Computed values

According to r²SCAN+rVV10//rev-vdW-DF2, the reaction CH2CCH2* → CH2CCH* + H* on Pt(111) (remark: the same calculation in rev-vdW-DF2 missed its lab check) has an activation energy from the adsorbed reactant of 0.74 eV and a transition-state energy relative to the gas-phase reactant of -2.12 eV. At the optB88-vdW//rev-vdW-DF2 level, the reaction Co(EtCp)2* → Co(EtCp)* + (EtCp)* on Si-terminated CoSi2(111) precovered with 8.1 H per nm² (simulation cell of 1.49 nm² in the surface plane) (remark: the same calculation in rev-vdW-DF2 missed its lab check on clean surfaces' barriers; the layer has a lower arrangement that the search missed; the saddle is mainly another motion than the bond's breaking) shows an activation energy from the adsorbed reactant of 1.46 eV. According to optB88-vdW//rev-vdW-DF2, the reaction Pt(CH3)2(CO)2* → Pt(CH2)(CH3)(CO)2* + H* on Si-terminated PtSi(011) (axes b < a < c) precovered with 3.8 N(CH3)2 per nm² (simulation cell of 1.58 nm² in the surface plane) (remark: the same calculation in rev-vdW-DF2 missed its lab check on clean surfaces' barriers) has an activation energy from the adsorbed reactant of 1.38 eV, a transition-state energy relative to the gas-phase reactant of 0.50 eV and a change in transition-state energy from the clean surface, with both energies relative to the gas of 1.18 eV. According to rev-vdW-DF2, HCHO(a) → CH$_{2}$(a) + O(a) on Ti$_{5}$Si$_{3}$(0001)-Si/Ti (remark: this method missed its lab check; the program warned about an electronic state) has an activation energy from the adsorbed reactant of 0.56 eV and a transition-state energy relative to the gas-phase reactant of -2.60 eV. At the rev-vdW-DF2 level, the I-transfer step from adsorbed Al(CH$_{3}$)I to the Cu(111) surface, Al(CH$_{3}$)I* → Al(CH$_{3}$)* + I* (remark: this method missed its lab check; a bond is so stretched that an adsorbate may be little more than its pieces) shows an activation energy from the adsorbed reactant of 0.06 eV. At the optB88-vdW//rev-vdW-DF2 level, the reaction SiCl4* → SiCl3* + Cl* on Co/Si-terminated CoSi(100) precovered with 3.4 CO per nm² (1.17 nm² cell) (remark: the same calculation in rev-vdW-DF2 missed its lab check on clean surfaces' barriers; DFT didn't follow the whole path) shows an activation energy from the adsorbed reactant of 0.52 eV and a change in transition-state energy from the clean surface, with both energies relative to the gas of -0.27 eV. At the RPBE//rev-vdW-DF2 level, the dissociation of adsorbed Al(CH$_{3}$)$_{3}$ into adsorbed Al(CH$_{3}$)$_{2}$ and CH$_{3}$ on mixed Al/Rh-terminated RhAl(110) precovered with 15.8 aluminum atoms per nm² (simulation cell of 1.01 nm² in the surface plane) (remark: the surface itself rearranges) shows an activation energy from the adsorbed reactant of 0.02 eV, an E$_{a}$,rev (from separately adsorbed products) of 0.34 eV and a transition-state energy relative to the gas-phase reactant of -0.24 eV. According to optB88-vdW//rev-vdW-DF2, CHOH(a) → HCO(a) + H(a) on RuAl(110)-Al/Ru (remark: the same calculation in rev-vdW-DF2 missed its lab check; further bonds break past the saddle) has an activation energy from the adsorbed reactant of 0.72 eV. At the rev-vdW-DF2 level, MoF$_{6}$* → MoF$_{5}$* + F* on Mo(110) already carrying 10.7 × 10¹⁴ O adatoms/cm² (simulation cell of 1.12 nm² in the surface plane) (remark: this method missed its lab check on clean surfaces' barriers; the layer rearranges into a higher form than its reference, and a lower one may exist; an adsorbed state may be short-lived; the layer has a lower arrangement that the search missed) shows an activation energy from the adsorbed reactant of 0.34 eV. According to r²SCAN+rVV10//rev-vdW-DF2, the reaction Ru(C2H5)Cp(CO)2* → Ru(C2H5)(CO)2* + (Cp)* on Ru(0001) precovered with 1.9 (Cp) per nm² (simulation cell of 1.59 nm² in the surface plane) (remark: the same calculation in rev-vdW-DF2 missed its lab check on clean surfaces' barriers; DFT didn't follow the whole path) has an activation energy from the adsorbed reactant of 0.86 eV and a transition-state energy relative to the gas-phase reactant of -2.44 eV. According to RPBE//rev-vdW-DF2, the H-transfer step from adsorbed COOH to the Ir(100) surface, COOH* → CO$_{2}$* + H* has an activation energy from the adsorbed reactant of 1.16 eV. According to rev-vdW-DF2, the Mo$_{3}$Si(110) surface reaction MoOBr* → MoBr* + O* (Si-terminated slab, 17.7 at./nm² of preadsorbed Si) (simulation cell of 1.35 nm² in the surface plane) (remark: this method missed its lab check on clean surfaces' barriers; the surface itself rearranges; the saddle has no imaginary mode on a rigid slab; the search may have missed a lower arrangement of the layer) has an activation energy from the adsorbed reactant of 0.51 eV. According to rev-vdW-DF2, CH$_{3}$N(CH$_{3}$)CH$_{2}$CHN(CH$_{3}$)CH$_{3}$* → CH$_{3}$N(CH$_{3}$)CH$_{2}$CH* + N(CH$_{3}$)$_{2}$* on the Ni/Si-terminated NiSi(010) surface (b < a < c) (remark: this method missed its lab check) has an activation energy from the adsorbed reactant of 0.75 eV. At the RPBE//rev-vdW-DF2 level, cyclo[C(CH$_{2}$CH$_{3}$)CH$_{2}$CH$_{2}$CH$_{2}$CH$_{2}$]* → cyclo[C(CH$_{2}$CH$_{3}$)CH$_{2}$CH$_{2}$CH$_{2}$CH]* + H* on Rh(100) shows an activation energy from the adsorbed reactant of 0.10 eV. According to optB88-vdW//rev-vdW-DF2, surface decomposition of CH$_{2}$CHCCH* to CHCHCCH* + H* on the Al termination of NiAl(100) (remark: the same calculation in rev-vdW-DF2 missed its lab check) has an activation energy from the adsorbed reactant of 1.15 eV and a transition-state energy relative to the gas-phase reactant of -2.69 eV. According to RPBE//rev-vdW-DF2, the reaction Ir(CH2CHCH2)(CH2CCH2)* → Ir(CH2CHCH2)* + CH2CCH2* on Si-terminated IrSi(011) (axes b < a < c) precovered with 15.3 Si per nm² (simulation cell of 1.57 nm² in the surface plane) (remark: the surface itself rearranges; the saddle has no imaginary mode on a rigid slab; the layer is metastable; the saddle is mainly another motion than the bond's breaking) has an activation energy from the adsorbed reactant of 0.77 eV. According to r²SCAN+rVV10//rev-vdW-DF2, the reaction Al(C2H5)3* → Al(C2H5)2* + C2H5* on Al/Cu-terminated η2-CuAl(001) (axes b < c < a) (remark: the same calculation in rev-vdW-DF2 missed its lab check; the saddle has no imaginary mode on a rigid slab) has an activation energy from the adsorbed reactant of 0.05 eV and a transition-state energy relative to the gas-phase reactant of -1.69 eV. According to rev-vdW-DF2, the reaction Hf(cyclo[CCHCHCHCH])(N(CH3)2)3* → Hf(N(CH3)2)3* + cyclo[CCHCHCHCH]* on Si-terminated HfSi(210) (axes b < c < a) (remark: this method missed its lab check; an adsorbate's ring lies on the surface, and has nearly left its metal) has an activation energy from the adsorbed reactant of 0.92 eV. According to rev-vdW-DF2, the reaction Al(dmap)Cl2* → AlCl2* + dmap* on Al/Cu-terminated θ-CuAl2(101) (dmap: 1-dimethylamino-2-propoxide) (remark: this method missed its lab check) has an activation energy from the adsorbed reactant of 1.43 eV and a transition-state energy relative to the gas-phase reactant of -0.26 eV. According to RPBE//rev-vdW-DF2, the reaction Si2H6* → 2 SiH3* on Ru/Si-terminated CsCl-type RuSi(110) precovered with 6.2 CO per nm² (simulation cell of 0.97 nm² in the surface plane) (remark: an adsorbate has partly split; an adsorbed state may be short-lived; it may split as it lands; the reactant is unbound in this method, so this means little) has an activation energy from the adsorbed reactant of 0.70 eV. At the r²SCAN+rVV10//rev-vdW-DF2 level, the dissociation of adsorbed TiF$_{2}$ into adsorbed TiF and F on the C-covered, Al-terminated Al$_{3}$Ti(110) surface (10.7 C nm⁻²) (simulation cell of 1.4 nm² in the surface plane) (remark: the same calculation in rev-vdW-DF2 missed its lab check on clean surfaces' barriers; the surface itself rearranges; the layer rearranges into a lower form than its reference; an adsorbed state may be short-lived; the layer has a lower arrangement that the search missed; the saddle has no imaginary mode on a rigid slab; counts from the reactant's rearranged layer; the top may be too high, as its layer is in a higher form than the reactant's; may include a further rebuilding of the surface; the saddle is mainly another motion than the bond's breaking) shows an activation energy from the adsorbed reactant of 0.77 eV. At the r²SCAN+rVV10//rev-vdW-DF2 level, SiBr$_{3}$* + CH$_{3}$* formation from SiBr$_{3}$CH$_{3}$* on the (210) plane of TiSi with a terminating Si layer (unit cell edges b < c < a) (remark: the same calculation in rev-vdW-DF2 missed its lab check; only an estimate, as no saddle converged) shows an activation energy from the adsorbed reactant of 1.01 eV and a transition-state energy relative to the gas-phase reactant of 0.23 eV. According to rev-vdW-DF2, the reaction SiHCl3* → SiHCl2* + Cl* on Si-terminated NbSi2(10-12) precovered with 7.8 CH3 per nm² (1.53 nm² cell) (remark: this method missed its lab check on clean surfaces' barriers; the surface itself rearranges; the barrier may be too high, as the path starts above the reactants' lowest state; the layer rearranges into a higher form than its reference, and a lower one may exist; may include a further rebuilding of the surface; the barrier may be too low, as DFT didn't follow the whole path) has an activation energy from the adsorbed reactant of 2.47 eV and an E$_{a}$,rev (from separately adsorbed products) of 2.76 eV.